First-principles data

| Compound | Space group | System | Theory | Remark | Energy of substitution [eV] |
|---|---|---|---|---|---|
| AlGaMgSe2Te2 | P1, #1 | point defect Sb(Se) (site 1 of 2), 1 in 10 | DFT (r2SCAN) | - | 2.3 |
| CdGa2O4 | Ama2, #40 | point defect Cl(O) (site 1 of 3), 1 in 24 | DFT (LDA) | doubtful: it includes the strain energy of another functional's geometry | 1.7 |